DFT results

polar o-phase (Pca21) HfO2 (001) film with 6 layers of metal ions and vacuum on both sides, clean slab at -3% equibiaxial strain, polar axis along [001], surfaces named for the initial (as-cut) polarization direction / HSE06 on r2SCAN+rVV10 geometries (remark: not checked against measurements; the film left that phase as it relaxed, and what it became depends on the search) / surface excess energy per unit area, averaged over both sides and referenced to the equally strained crystal 1.421 J m⁻² / relative energy (unstrained monoclinic P21/c bulk taken as zero) 540.5 meV per cation / vacuum level difference between the polar faces (positive minus negative) -0.02 eV